Computed values

Q: What does r²SCAN+rVV10 give for the ligand transfer F* + HI → I* + HF, which hands I to a top Zr atom (originally bonded to 5 F and 3 O) on F-covered monoclinic ZrO2(-111), 18.0 F atoms/nm² (periodic surface cell, 1.33 nm² in area) (remark: the starting site has a lower form; the surface is metastable, as it has a lower form)?
A: The Bader charge of the reacting Zr atom at the transition state is 2.72 e, the Bader charge of the reacting F atom at the transition state is -0.74 e, the Bader charge of the reacting H atom at the transition state is 0.76 e and the Bader charge of the reacting I atom at the transition state is -0.51 e.

Q: What does r²SCAN+rVV10 give for the ligand transfer F* + SiCl(CH3)3 → Cl* + SiF(CH3)3, which hands Cl to a top Zr atom (originally bonded to 6 F) on β-ZrF4(100) (1.54 nm² cell)?
A: The Bader charge of the reacting Zr atom at the transition state is 2.85 e, the Bader charge of the reacting F atom at the transition state is -0.77 e, the Bader charge of the reacting Si atom at the transition state is 2.88 e and the Bader charge of the reacting Cl atom at the transition state is -0.63 e.